Computed values

We ran r2SCAN meta-GGA on oxygen vacancy in amorphous indium–gallium–zinc oxide (In:Ga:Zn atomic ratio 3:1:2) (168-atom sample no. 6) (remark: a learned potential made the glass; not checked against measurements) and found that its ⟨E⟩ over all locally relaxed O sites minus E of the most stable configuration found, charge state +2 is 1.24 eV and its standard deviation of the energy over all O sites at charge +2, each only locally relaxed is 0.75 eV.
We ran r2SCAN meta-GGA on oxygen vacancy in amorphous indium–gallium–zinc oxide (In:Ga:Zn atomic ratio 1:1:4) (156-atom sample no. 4) (remark: a learned potential made the glass; not checked against measurements) and found that its ⟨E⟩ over all locally relaxed O sites minus E of the most stable configuration found, charge state +2 is 1.63 eV and its standard deviation of the energy over all O sites at charge +2, each only locally relaxed is 0.58 eV.